DFT results

Ga₄Al₃As₃Sb₄ (R3m), at the lattice parameters of Ga₄Al₃P₃Sb₄; DFT-r2SCAN; lowest optical phonon frequency at Γ (imaginary shown as negative): 30.76 cm-1
Cu₂InGa intermetallic (P4/mmm); DFT-HSE06; lowest optical phonon frequency at Γ (imaginary shown as negative): 76.37 cm-1
AgAlSiS4 (I-4), +0.5% biaxial strain in the (001) plane; N12; lowest optical phonon frequency at Γ (imaginary shown as negative): 67.41 cm-1; ε_∞ (isotropic average): 4.994; directionally averaged long-wavelength refractive index: 2.235; linear birefringence (e-ray index minus o-ray index): -0.015
Co₄PtAl₅ intermetallic (P4/mmm), shear strain of +2.25% between the [110] and [001] directions; MACE-MPA-0 (machine-learned potential); lowest optical phonon frequency at Γ (imaginary shown as negative): 66.61 cm-1